Computed values

With r2SCAN meta-GGA, we obtain for a random alloy of In0.938Mn0.062N in P63mc a formation energy of -0.09 eV atom⁻¹. Calculations on the orthorhombic La2CuO4 (110) surface (terminated by a half layer of Cu over La) with r2SCAN meta-GGA yield a γ_surf of 1.04 J m-2.